Computed values

[harmonic transition-state theory on r2SCAN+rVV10//rev-vdW-DF2] reaction Ir(C2H4)2(acac)* → Ir(C2H4)(acac)* + C2H4* on Ir(111) precovered with 5.0 C2H5 per nm², 1.61 nm² cell, acac: acetylacetonate (remark: the same calculation in rev-vdW-DF2 missed its lab check on clean surfaces' barriers; any barrier to entering the layer is left out; DFT didn't follow the whole path; may be too fast, as any rise to the separated fragments isn't counted): log₁₀ of the reaction probability per gas-surface collision at 300 °C, without blocking by the layer = -11.9
[harmonic transition-state theory on optB88-vdW//rev-vdW-DF2] reaction Rh(EtCp)(cod)* → Rh(cod)* + (EtCp)* on Rh(111) precovered with 5.7 CO per nm², 1.57 nm² cell, cod: 1,5-cyclooctadiene (remark: the same calculation in rev-vdW-DF2 missed its lab check on clean surfaces' barriers; any barrier to entering the layer is left out; the saddle is mainly another motion than the bond's breaking; may be too fast, as any rise to the separated fragments isn't counted): log₁₀ of the reaction probability per gas-surface collision at 300 °C, without blocking by the layer = 0.0